formula; space group; functional; ΔE_f [eV atom⁻¹]
MgCoGeO4; Imma, orthorhombic; r2SCAN+U; -2.08